Simulation summary

| Crystal | Space group | Method | Theoretical energy band gap [eV] |
|---|---|---|---|
| monoclinic ordered CdSn0.5Ge0.5PAs | C2 | SCAN | 0.36 |
| monoclinic AsC4P3Ti2V6 | Cm | PBEsol | 0.00 |